- PtNiGeSi(100) slab (space group Pmn21), thickness t = 5.4 Å: WC E_vac − EF 4.56 eV